{"formula": "ScGaSiO5", "sg": "P-1, triclinic", "xc": "r²SCAN", "formation energy [eV per atom]": -3.0}
{"formula": "NiAs2S4", "sg": "C2/m, monoclinic", "xc": "r²SCAN+rVV10", "volume [Å³ per atom]": 20}
{"formula": "MoTe", "sg": "P-1", "xc": "r²SCAN+rVV10", "magnetic moment [μB per atom]": 0.0}
{"formula": "Nb2Tc", "sg": "I4/mmm, tetragonal", "case": "(102) surface", "xc": "r²SCAN", "work function [eV]": 4.0}
{"formula": "Mg4V7Tc5O24", "sg": "R3, rhombohedral", "xc": "r²SCAN", "formation energy [eV per atom]": -2.3}
{"formula": "ordered Ba1.5Sr0.5CuSe2", "sg": "P6_322, hexagonal", "xc": "r²SCAN", "magnetic moment [μB per atom]": 0.0}
{"formula": "CaBr2F8", "sg": "I422, tetragonal", "xc": "r²SCAN+rVV10", "shear modulus [GPa]": 16, "Young's modulus [GPa]": 42}
{"formula": "In3Al2N5", "sg": "P21", "xc": "r²SCAN", "volume [Å³ per atom]": 13}
{"formula": "V11MnGa6N6", "sg": "P31m, trigonal", "xc": "r²SCAN", "magnetic moment [μB per atom]": 0.0}
{"formula": "Y3PdH5", "sg": "Pmmm", "xc": "r²SCAN", "magnetic moment [μB per atom]": 0.0}
{"formula": "Sc2WCoOs4B2", "sg": "P4/mmm, tetragonal", "xc": "r²SCAN", "formation energy [eV per atom]": -0.1}
{"formula": "Y8MnFe4Sc3O24", "sg": "Cc, monoclinic", "xc": "r²SCAN", "formation energy [eV per atom]": -3.2}
{"formula": "Sc2Mn5", "sg": "C2, monoclinic", "xc": "r²SCAN", "volume [Å³ per atom]": 16}
{"formula": "La3Co2TlSn6", "sg": "Cmmm, orthorhombic", "xc": "r²SCAN", "volume [Å³ per atom]": 25}
{"formula": "AgPdNbO4", "sg": "Pca2_1, orthorhombic", "xc": "r²SCAN", "density [g/cm³]": 7.07, "energy above competing phases [meV/atom]": 43, "cohesive energy [eV/atom]": 5.16}
{"formula": "CaMn3O4", "sg": "Pmn2_1, orthorhombic", "xc": "r²SCAN", "gain of the lowest order found, collinear or not, over the try's own [meV per magnetic atom]": 8.2, "gain of a non-collinear order with the crystal held [meV per magnetic atom]": 8.6, "angle between the nearest spins that lie on no one line [°]": 122, "gain of a non-collinear order over the lowest collinear one [meV per magnetic atom]": 8.2, "gain of a non-coplanar order over the lowest flat or collinear one [meV per magnetic atom]": 0.0, "lead of the lowest order, collinear or not, over parallel spins [meV per magnetic atom]": 168}